{"formula": "Ni5Te8", "sg": "P-3m1", "xc": "DFT-PBE", "density of states within about 0.4 eV of the Fermi level [states/eV per atom]": 0.606}